DFT results

According to HSE06, Ir on Si's site in alpha-quartz SiO2 in P3221 (charge -1, spin 1, about C2 symmetry, nucleus: O with 2 Si at 1.59 to 1.61 Å, 4.35 Å from the atom with the most spin, mean of 2 alike) has a principal ¹⁷O hyperfine value (smallest in size) of -0.38 MHz, a principal ¹⁷O hyperfine value (middle in size) of -0.45 MHz, a principal ¹⁷O hyperfine value (largest in size) of -0.93 MHz and a core-polarization part of the isotropic ¹⁷O hyperfine coupling of 0.06 MHz. At the HSE06 level, Ga on Al's site next to Y on Al's site in alpha-Al2O3 in R-3c (charge -1, spin 1/2, about C1 symmetry, nucleus: O with 3 Al at 1.83 to 1.97 Å and 1 Ga at 1.88 Å, 1.88 Å from the atom with the most spin) (remark: this charge is never the stable one) shows a principal ¹⁷O hyperfine value (smallest in size) of -53.4 MHz, a principal ¹⁷O hyperfine value (middle in size) of -53.5 MHz, a principal ¹⁷O hyperfine value (largest in size) of -70.9 MHz and a core-polarization part of the isotropic ¹⁷O hyperfine coupling of 3.52 MHz. According to HSE06, N incorporated on the O sublattice paired with Li incorporated on the Mg sublattice in MgO in Fm-3m (charge -1, spin 1/2, about C4v symmetry, nucleus: O with 1 Li at 2.04 Å and 5 Mg at 2.04 to 2.08 Å, 4.27 Å from the atom with the most spin) has a principal ¹⁷O hyperfine value (smallest in size) of -0.15 MHz, a principal ¹⁷O hyperfine value (middle in size) of -0.15 MHz, a principal ¹⁷O hyperfine value (largest in size) of -1.03 MHz and a core-polarization part of the isotropic ¹⁷O hyperfine coupling of 0.12 MHz. At the HSE06 level, Sc incorporated on the Hf sublattice in ferroelectric orthorhombic HfO2 (charge 0, spin 1/2, about C1 symmetry, nucleus: O with 3 Hf at 2.10 to 2.19 Å and 1 Sc at 2.31 Å, 2.77 Å from the atom with the most spin) (remark: a lower, rearranged state exists; the electron may be partly the host's own) shows a principal ¹⁷O hyperfine value (smallest in size) of -0.03 MHz, a principal ¹⁷O hyperfine value (middle in size) of 0.03 MHz, a principal ¹⁷O hyperfine value (largest in size) of -12.0 MHz and a core-polarization part of the isotropic ¹⁷O hyperfine coupling of 3.10 MHz. At the HSE06 level, Al incorporated on the Si sublattice paired with Al incorporated on the Si sublattice in zircon-type HfSiO4 (charge -1, spin 1/2, about Cs symmetry, nucleus: O with 1 Al at 1.73 Å and 2 Hf at 2.04 to 2.18 Å, 2.75 Å from the atom with the most spin, mean of 2 alike) (remark: this charge is never the stable one) shows a principal ¹⁷O hyperfine value (smallest in size) of 1.98 MHz, a principal ¹⁷O hyperfine value (middle in size) of 2.27 MHz, a principal ¹⁷O hyperfine value (largest in size) of -19.3 MHz and a core-polarization part of the isotropic ¹⁷O hyperfine coupling of 5.81 MHz. According to HSE06, Ca on Zr's site next to Ta on Zr's site in monoclinic ZrO2 in P21/c (charge 0, spin 1/2, about C1 symmetry, nucleus: O with 2 Zr at 2.13 to 2.22 Å and 1 Ca at 2.28 Å, with the most spin) (remark: this charge is never the stable one) has a principal ¹⁷O hyperfine value (smallest in size) of 83.3 MHz, a principal ¹⁷O hyperfine value (middle in size) of 84.4 MHz, a principal ¹⁷O hyperfine value (largest in size) of -290 MHz and a core-polarization part of the isotropic ¹⁷O hyperfine coupling of 106 MHz. At the HSE06 level, Al incorporated on the Ge sublattice paired with Al incorporated on the Ge sublattice in rutile GeO2 in P42/mnm (charge -1, spin 1/2, about Cs symmetry, nucleus: O with 1 Ge at 1.97 Å and 2 Al at 1.97 to 2.01 Å, with the most spin) shows a principal ¹⁷O hyperfine value (smallest in size) of 69.0 MHz, a principal ¹⁷O hyperfine value (middle in size) of 72.0 MHz, a principal ¹⁷O hyperfine value (largest in size) of -302 MHz and a core-polarization part of the isotropic ¹⁷O hyperfine coupling of 106 MHz. According to HSE06, Re on Ti's site in rutile TiO2 in P42/mnm (charge 0, spin 3/2, about D2h symmetry, nucleus: O with 2 Ti at 1.95 Å and 1 Re at 2.00 Å, 2.0 Å from the atom with the most spin, mean of 4 alike) has a principal ¹⁷O hyperfine value (smallest in size) of -1.62 MHz, a principal ¹⁷O hyperfine value (middle in size) of -2.30 MHz, a principal ¹⁷O hyperfine value (largest in size) of 5.10 MHz and a core-polarization part of the isotropic ¹⁷O hyperfine coupling of 2.29 MHz. According to HSE06, Ta incorporated on the Hf sublattice paired with Al incorporated on the Zr sublattice in ordered Hf0.5Zr0.5O2 in Pc (polar orthorhombic phase, Hf and Zr in alternate (001) planes, charge +1, spin 1/2, about C1 symmetry, nucleus: O with 1 Al at 1.96 Å, 1 Hf at 2.32 Å and 1 Zr at 2.48 Å, with the most spin) (remark: a lower, rearranged state exists) has a principal ¹⁷O hyperfine value (smallest in size) of 72.5 MHz, a principal ¹⁷O hyperfine value (middle in size) of 72.9 MHz, a principal ¹⁷O hyperfine value (largest in size) of -297 MHz and a core-polarization part of the isotropic ¹⁷O hyperfine coupling of 106 MHz. According to HSE06, Zn incorporated on the Sn sublattice in rutile SnO2 (charge +2, spin 2, about C2v symmetry, nucleus: O with 1 Zn at 2.08 Å and 2 Sn at 2.19 Å, 2.9 Å from the atom with the most spin, mean of 2 alike) (remark: a lower, rearranged state exists) has a principal ¹⁷O hyperfine value (smallest in size) of 19.4 MHz, a principal ¹⁷O hyperfine value (middle in size) of 19.6 MHz, a principal ¹⁷O hyperfine value (largest in size) of -78.0 MHz and a core-polarization part of the isotropic ¹⁷O hyperfine coupling of 28.7 MHz. At the HSE06 level, Pd on Zn's site in wurtzite ZnO in P63mc (charge -1, spin 1/2, about Cs symmetry, nucleus: O with 4 Zn at 1.98 to 1.99 Å, 3.09 Å from the atom with the most spin) shows a principal ¹⁷O hyperfine value (smallest in size) of -18.5 MHz, a principal ¹⁷O hyperfine value (middle in size) of -18.6 MHz, a principal ¹⁷O hyperfine value (largest in size) of -28.1 MHz and a core-polarization part of the isotropic ¹⁷O hyperfine coupling of 2.25 MHz.